Simulation summary

formula; system; method; remark; result
bare m-HfO2(-111) surface; "Cl atom (bonded to Mo; 2.4 Å above the adsorbate-free surface's top heavy atom) of intact adsorbed MoOCl4, coverage 0.76 per nm²"; PBEsol ΔSCF on r2SCAN+rVV10 geometries; not checked against measurements; Cl 2p3/2 binding energy shift relative to Cl bonded to Mo in gas-phase MoOCl4 -1.55 eV
hydroxylated anatase TiO2(001), with 4.7 terminal OH per nm²; Cl atom (bonded to Zr) of intact adsorbed ZrCl4, coverage 0.78 per nm²; PBEsol ΔSCF on r2SCAN+rVV10 geometries; "not checked against measurements; the real surface's full reconstruction is left out"; Cl 2p3/2 binding energy shift relative to Cl bonded to Zr in gas-phase ZrCl4 -2.79 eV